Computed values

InAlCl6 (C2), sheet, 2 layers / PBEsol+D3 / EA: 3.87 eV
Co2NiCu (R3m), (11-20) surface, 7.4 Å film / EAM (force field) / surface energy σ: 2.07 J m⁻²
Pb4SnS5 (#87), (100) surface, thickness t = 18.6 Å / HSE (remark: doubtful: the cells may differ in a second way, such as a distortion that only some of them made, so their differences needn't come from the stated change) / EA: 3.35 eV
LaTaO4 (#88), (101) surface, thickness t = 14.6 Å / vdW-DF-C09 / EA: 0.89 eV
Hf3RhS6 (#148), (11-20) surface, thickness t = 6.1 Å / HSE03 / computed Eg: 0.00 eV
Y3Ni6Al2 (Im-3m), Hf substituting for Y, 1 in 12 / GGA-PBEsol / average DOS within approximately ±0.4 eV of the Fermi level: 0.675 states/eV per atom
NaYP2S6 (#2), neutral phosphorus monovacancy (site 1 of 2), 40-atom host supercell / GGA-PBEsol (remark: doubtful) / computed largest gap near EF: 0.814 eV
Ta4CoP (#124) / GGA-PBEsol / computed Eg: 0.00 eV
SrZnBiH (#156), neutral hydrogen monovacancy, 36-atom host supercell / r²SCAN / computed energy gap between occupied and unoccupied states: 0.000 eV
Mg5Sn2 (Ibam) / GGA-PBEsol / frequency of the lowest Γ-point optical mode (negative values denote imaginary frequencies): 34.36 1/cm
HfTi3Mn2 (#123) / GGA-PBEsol / unit-cell parameter a: 2.990 Å / cell parameter along the c axis: 9.915 Å / mass per unit volume: 8.094 g cm⁻³ / ⟨dNN⟩: 2.597 Å / smallest interatomic separation: 2.499 Å
SrNiCuZn (R3m), Li substituting for Zn, 1 in 8 / GGA-PBEsol / average DOS within approximately ±0.4 eV of the Fermi level: 0.501 states/eV per atom